First-principles data

zirconium nitride (P6_3/mmc, #194) (+3% biaxial strain in the (0001) plane) was studied in revPBE, where its density of states N(E) averaged over approximately EF ± 0.2 eV equals 0.248 states/eV per atom.
ZrW2TiSi4 (Pmm2) (at 8 GPa) was studied in LAK, where its density of states N(E) averaged over approximately EF ± 0.2 eV equals 0.336 states/eV per atom.
AsTe (Fm-3m) (+1.6% uniaxial strain along [111]) was studied in PBEsol (remark: doubtful), where its density of states N(E) averaged over approximately EF ± 0.2 eV equals 0.539 states/eV per atom and its mean Fermi speed equals 14.75 10⁵ m/s.
SiIn (F-43m, #216) was studied in PBEsol, where its density of states N(E) averaged over approximately EF ± 0.2 eV equals 0.667 states/eV per atom and its mean Fermi speed equals 7.031 10⁵ m/s.